With r²SCAN on r²SCAN+rVV10 geometries, we obtain for a surface Rh atom (bonded to 9 Rh, and to S of the adsorbate; 0.1 Å above the adsorbate-free surface's top heavy atom) beside intact adsorbed COS on bare Rh(111) surface (adsorption density 1.01 nm⁻²) (remark: at best metastable, as a reacted form is lower) a Bader charge of Rh (ground state) of -0.01 e and a Bader charge of Rh (with the core hole, counting its charge) of -0.11 e.